Simulation summary

With r2SCAN with half a core hole, we obtain for an O atom (neighbours Ga at 1.88 Å (which has 5 O), Ga at 2.00 Å (5 O), In at 2.17 Å (6 O)) in amorphous InGaZnO_x (In/Ga/Zn molar ratio 3/1/1) (no defects, quench #5, broadening = 1 eV, energy calibrated to expt. ZnO peak) (remark: such values missed their lab check; a learned potential made the glass) an onset energy of the oxygen K-edge NEXAFS spectrum at the 0.25 Mb level of 532.19 eV, an intensity-weighted mean energy of the O K-edge absorption (528–548 eV) of 538.51 eV, an O K-edge XAS peak position (1st of 3 peaks) of 534.4 eV, an O K-edge absorption peak energy (2nd of 3 peaks) of 536.3 eV and an O K-edge XANES peak position (peak 3 of 3) of 538.1 eV.

With r2SCAN with half a core hole, we obtain for an O atom (neighbours Zn at 1.95 Å (which has 4 O), In at 2.11 Å (6 O), In at 2.13 Å (5 O)) in amorphous InGaZnO_x (In/Ga/Zn molar ratio 1/3/6) (no defects, quench #7, broadening = 1 eV, energy calibrated to expt. ZnO peak) (remark: such values missed their lab check; a learned potential made the glass) an onset energy of the oxygen K-edge NEXAFS spectrum at the 0.25 Mb level of 530.78 eV, an intensity-weighted mean energy of the O K-edge absorption (528–548 eV) of 538.35 eV, an O K-edge XAS peak position (1st of 3 peaks) of 532.6 eV, an O K-edge absorption peak energy (2nd of 3 peaks) of 538.1 eV and an O K-edge XANES peak position (peak 3 of 3) of 544.4 eV.

With r2SCAN with half a core hole, we obtain for an O atom (neighbours Ga at 1.92 Å (which has 5 O), Zn at 1.93 Å (4 O), Zn at 1.95 Å (4 O), Zn at 2.39 Å (5 O)) in Ga-Zn-O in the amorphous phase (Ga:Zn at. ratio 1:2) (no defects, quench #1, broadening = 1 eV, energy calibrated to expt. ZnO peak) (remark: such values missed their lab check; a learned potential made the glass) an onset energy of the oxygen K-edge NEXAFS spectrum at the 0.25 Mb level of 532.36 eV, an intensity-weighted mean energy of the O K-edge absorption (528–548 eV) of 538.98 eV, an O K-edge XAS peak position (1st of 3 peaks) of 535.7 eV, an O K-edge absorption peak energy (2nd of 3 peaks) of 541.5 eV and an O K-edge XANES peak position (peak 3 of 3) of 545.3 eV.

With LAK with a full core hole on r2SCAN geometries, we obtain for an O atom (of a hydroxyl; neighbours Zn at 2.00 Å (which has 4 O), Zn at 2.11 Å (4 O), Zn at 2.14 Å (4 O); H at 0.972 Å; 0.97 Å from the defect) at interstitial H (charge +1; as a hydroxyl; nearest metals Zn at 2.4 Å, Zn at 2.5 Å, Zn at 2.5 Å, Zn at 2.6 Å and Zn at 2.6 Å) in Ga-Zn-O in the amorphous phase (Ga:Zn at. ratio 1:5) (broadened by 1 eV, energy scale aligned to the experimental peak of ZnO) (remark: such values missed their lab check; a learned potential made the glass) an onset energy of the oxygen K-edge NEXAFS spectrum at the 0.25 Mb level of 533.50 eV, an intensity-weighted mean energy of the O K-edge absorption (528–548 eV) of 539.22 eV, an O K-edge XAS peak position (1st of 4 peaks) of 535.0 eV, an O K-edge absorption peak energy (2nd of 4 peaks) of 537.2 eV, an O K-edge XANES peak position (peak 3 of 4) of 538.9 eV and a photon energy of the 4th of 4 absorption maxima at the oxygen K edge of 545.1 eV.

Calculations on an O atom (neighbours Zn at 1.91 Å (which has 4 O), Zn at 1.93 Å (4 O), Zn at 1.96 Å (4 O); 3.11 Å from the defect) at an O vacancy (charge +2; the missing O was bonded to 2 In and 2 Zn; nearest metals Zn at 1.8 Å, In at 2.6 Å, Zn at 2.6 Å, In at 2.7 Å and In at 3.4 Å) in amorphous InGaZnO_x (In/Ga/Zn molar ratio 2/1/3) (broadened by 1 eV, energy scale aligned to the experimental peak of ZnO) with r2SCAN with half a core hole (remark: such values missed their lab check; a learned potential made the glass; includes a lasting rearrangement of the glass) yield an onset energy of the oxygen K-edge NEXAFS spectrum at the 0.25 Mb level of 531.26 eV, an intensity-weighted mean energy of the O K-edge absorption (528–548 eV) of 538.70 eV, an O K-edge XAS peak position (1st of 3 peaks) of 533.1 eV, an O K-edge absorption peak energy (2nd of 3 peaks) of 536.1 eV and an O K-edge XANES peak position (peak 3 of 3) of 543.8 eV.

Calculations on an O atom (neighbours Ga at 1.75 Å (which has 4 O), Ga at 1.78 Å (4 O)) in Ga-Zn-O in the amorphous phase (Ga:Zn at. ratio 5:1) (no defects, quench #5, broadening = 1 eV, energy calibrated to expt. ZnO peak) with r2SCAN with a full core hole (remark: such values missed their lab check; a learned potential made the glass) yield an onset energy of the oxygen K-edge NEXAFS spectrum at the 0.25 Mb level of 531.38 eV, an intensity-weighted mean energy of the O K-edge absorption (528–548 eV) of 538.53 eV, an O K-edge XAS peak position (1st of 5 peaks) of 534.6 eV, an O K-edge absorption peak energy (2nd of 5 peaks) of 536.8 eV, an O K-edge XANES peak position (peak 3 of 5) of 540.5 eV and a photon energy of the 4th of 5 absorption maxima at the oxygen K edge of 544.5 eV.

Calculations on an O atom (of a hydroxyl; neighbours Zn at 2.13 Å (which has 5 O), In at 2.17 Å (6 O), In at 2.27 Å (6 O); H at 0.978 Å; 0.98 Å from the defect) at interstitial H (charge +1; as a hydroxyl; nearest metals Zn at 2.4 Å, In at 2.5 Å, Zn at 2.5 Å, In at 2.9 Å and Zn at 3.1 Å) in In-Zn-O in the amorphous phase (In:Zn at. ratio 2:1) (broadened by 1 eV, energy scale aligned to the experimental peak of ZnO) with LAK with a full core hole on r2SCAN geometries (remark: such values missed their lab check; a learned potential made the glass) yield an onset energy of the oxygen K-edge NEXAFS spectrum at the 0.25 Mb level of 533.56 eV, an intensity-weighted mean energy of the O K-edge absorption (528–548 eV) of 539.32 eV, an O K-edge XAS peak position (1st of 3 peaks) of 536.6 eV, an O K-edge absorption peak energy (2nd of 3 peaks) of 538.7 eV and an O K-edge XANES peak position (peak 3 of 3) of 543.8 eV.

Calculations on the mean spectrum of 64 random O atoms in In-Ga-O in the amorphous phase (In:Ga at. ratio 1:5) (no defects, spectrum broadened by 1 eV and calibrated in energy to the experimental ZnO peak) with LAK with a full core hole on r2SCAN geometries (remark: such values missed their lab check; a learned potential made the glass) yield an onset energy of the oxygen K-edge NEXAFS spectrum at the 0.25 Mb level of 532.56 eV, an intensity-weighted mean energy of the O K-edge absorption (528–548 eV) of 538.82 eV and a position of the only O K-edge absorption peak of 534.6 eV.

With LAK with a full core hole on r2SCAN geometries, we obtain for an O atom (neighbours Ga at 1.84 Å (which has 4 O), Ga at 1.85 Å (4 O), Ga at 1.87 Å (4 O)) in amorphous InGaZnO_x (In/Ga/Zn molar ratio 1/4/1) (no defects, quench #3, broadening = 1 eV, energy calibrated to expt. ZnO peak) (remark: such values missed their lab check; a learned potential made the glass) an onset energy of the oxygen K-edge NEXAFS spectrum at the 0.25 Mb level of 533.59 eV, an intensity-weighted mean energy of the O K-edge absorption (528–548 eV) of 539.08 eV, an O K-edge XAS peak position (1st of 2 peaks) of 535.5 eV and an O K-edge absorption peak energy (2nd of 2 peaks) of 538.9 eV.

With r2SCAN with a full core hole, we obtain for the O atom (of those within 4 Å) whose 1s level changes most at an O vacancy (charge 0) in In-Zn-O in the amorphous phase (In:Zn at. ratio 5:1) (remark: such values missed their lab check; a learned potential made the glass; most sites may ionize in a larger cell; some sites aren't minima in HSE06; some sites include a lasting rearrangement of the glass) an O K-edge absorption onset averaged over the 8 sites bonded to 3 In and 1 Zn (0.25 Mb threshold, 1 eV broadening, calibrated to the measured ZnO peak) of 531.43 eV, a mean O K-edge NEXAFS onset of the 4 sites having 4 In as bonded neighbours (threshold of 0.25 Mb, spectra broadened by 1 eV and calibrated to the experimental peak of ZnO) of 531.28 eV, a center of gravity of the O K-edge absorption from 528 to 548 eV (mean of 21 sites, 1 eV broadening, energy scale calibrated to the measured ZnO peak) of 538.28 eV, an O K-edge XANES centroid energy (min. of 21 sites, range 528–548 eV, broadening 1 eV, calibrated to the expt. ZnO peak) of 537.72 eV, an O K-edge absorption centroid (528–548 eV, 1 eV broadening, calibrated to the measured ZnO peak, maximum over 21 sites) of 538.66 eV and a 1σ of the O K-edge XANES centroid (N = 21 sites) of 0.26 eV.

With r2SCAN with a full core hole, we obtain for an O atom (neighbours Ga at 1.80 Å (which has 4 O), Ga at 1.97 Å (5 O), Zn at 2.03 Å (4 O), Zn at 2.49 Å (5 O); 2.17 Å from the defect) at an O vacancy (charge +2; the missing O was bonded to 2 Ga and 2 Zn; nearest metals Ga at 2.1 Å, Zn at 2.2 Å, Zn at 2.5 Å, Ga at 2.6 Å and Ga at 3.4 Å) in amorphous InGaZnO_x (In/Ga/Zn molar ratio 1/2/1) (broadened by 1 eV, energy scale aligned to the experimental peak of ZnO) (remark: such values missed their lab check; a learned potential made the glass) an onset energy of the oxygen K-edge NEXAFS spectrum at the 0.25 Mb level of 532.01 eV, an intensity-weighted mean energy of the O K-edge absorption (528–548 eV) of 538.69 eV, an O K-edge XAS peak position (1st of 3 peaks) of 534.9 eV, an O K-edge absorption peak energy (2nd of 3 peaks) of 539.1 eV and an O K-edge XANES peak position (peak 3 of 3) of 544.0 eV.

With r2SCAN with half a core hole, we obtain for an O atom (neighbours Ga at 1.84 Å (which has 4 O), In at 2.08 Å (5 O), In at 2.19 Å (5 O); 2.13 Å from the defect) at an O vacancy (charge +2; the missing O was bonded to 2 In and 1 Ga; nearest metals Ga at 2.0 Å, In at 2.3 Å, In at 2.6 Å, Ga at 2.9 Å and Ga at 3.7 Å) in In-Ga-O in the amorphous phase (In:Ga at. ratio 2:1) (broadened by 1 eV, energy scale aligned to the experimental peak of ZnO) (remark: such values missed their lab check; a learned potential made the glass) an onset energy of the oxygen K-edge NEXAFS spectrum at the 0.25 Mb level of 531.59 eV, an intensity-weighted mean energy of the O K-edge absorption (528–548 eV) of 538.52 eV, an O K-edge XAS peak position (1st of 3 peaks) of 534.8 eV, an O K-edge absorption peak energy (2nd of 3 peaks) of 537.6 eV and an O K-edge XANES peak position (peak 3 of 3) of 543.8 eV.